With r2SCANh, we obtain for Ca5(BO3)3F (space group Cm) a calculated bandgap energy of 5.78 eV.